Computed values

PBEsol+D4 run on trigonal Te, uniaxial strain ∥ [1-100]: -3% finished: energy relative to the unstrained structure = 3.342 meV per atom, tension-positive uniaxial stress = -1.164 GPa
GGA-PBE run on TaSe2, 2D sheet finished: N(E) within ~0.2 eV of EF = 0.811 states/eV per atom
GGA-PBE run on rhombohedral Al3LaO6 (R3, #146) finished: atomic volume = 10 Å³/atom
GGA-PBEsol run on monoclinic Zn6SeTe5 (Cm, #8) finished: calculated bandgap energy = 1.0 eV